Computed values

At the HSE06+D3 level, orthorhombic YSeF (yttrium fluoroselenide) [No. 59] shows an energy of formation of -3.01 eV per atom.
According to r2SCAN, cubic AlSi₃C₄ [No. 215] has a volume of 10.8 Å³ per atom.